AM05 gives MgTi₂ (space group C2/m, #12) a calculated band gap of 0.00 eV.

PET-OMat-S (machine-learned potential) predicts that NiV (space group Pm-3m) has a volume of 12.3 Å³ per atom.